Ga(OH)₂(H₂O)–PH₂ + H2O (aqueous Ga–P cleavage, GaP cluster model), 3 further explicit waters, in pure water, hydrolysis / r2SCAN-D4/SMD//B3LYP-D4 (remark: this method missed its lab check; the change with temperature is unreliable; the metal has fewer neighbors than in many solids, so may react far more easily than its film; the metal may hold too few waters; ωB97M-V's barriers on metals are below measured ones) / log10 of the Eyring rate per bond in s⁻¹ (80 °C, in pure water) 4.6 / log10 of the Eyring rate per bond in s⁻¹ (160 °C, in pure water) 5.3
In(OH)₂(H₂O)–PH₂ + H2O (aqueous In–P cleavage, InP cluster model), 4 further explicit waters, in pure water, hydrolysis / r2SCAN-D4/SMD//B3LYP-D4 (remark: this method missed its lab check; the change with temperature is unreliable; rough, as its top isn't a saddle; the metal has fewer neighbors than in many solids, so may react far more easily than its film; the metal may hold too few waters; ωB97M-V's barriers on metals are below measured ones) / log10 of the Eyring rate per bond in s⁻¹ (80 °C, in pure water) -4.5 / log10 of the Eyring rate per bond in s⁻¹ (160 °C, in pure water) -2.8